Computed values

r2SCAN meta-GGA predicts that NaC$_2$O$_2$ (space group C2/m) has a lowest Γ-point phonon frequency excluding acoustic modes (imaginary reported as negative) of 82.96 cm-1, a mean clamped-ion dielectric constant of 2.629 and a long-wavelength index of refraction (isotropic average) of 1.621.
DFT (PBEsol) predicts that Ba$_2$Ag$_2$In (space group Immm) has a lowest Γ-point phonon frequency excluding acoustic modes (imaginary reported as negative) of 67.63 cm-1, a total EPC strength λ of 0.418 and an electron mean free path λ (300 K) of 4.759 nm.
r2SCAN+D3(BJ) predicts that SnPtS$_2$TeSe (space group C2/m) (uniaxially strained by +2.4% along [010], zero transverse strain) has a lowest Γ-point phonon frequency excluding acoustic modes (imaginary reported as negative) of 69.19 cm-1.
PET-OMat-S (machine-learned potential) gives MoRe$_8$ (space group I4/mmm) a lowest Γ-point phonon frequency excluding acoustic modes (imaginary reported as negative) of -117.5 cm-1.
BEEF-vdW gives HfPtNi$_2$ (space group P4/mmm) (constrained to the HfPtPd$_2$ lattice) a lowest Γ-point phonon frequency excluding acoustic modes (imaginary reported as negative) of 74.21 cm-1.
BEEF-vdW gives In4GaPAs4 (space group Imm2) (-2.4% uniaxial strain along [010]) a lowest Γ-point phonon frequency excluding acoustic modes (imaginary reported as negative) of 42.62 cm-1.
rev-vdW-DF2 gives SiF$_4$ (space group I$\bar{4}$3m) a lowest Γ-point phonon frequency excluding acoustic modes (imaginary reported as negative) of 106.1 cm-1.
SevenNet-l3i5 (machine-learned potential) predicts that Mn$_2$CoGa (space group F$\bar{4}$3m) has a lowest Γ-point phonon frequency excluding acoustic modes (imaginary reported as negative) of 18.69 cm-1.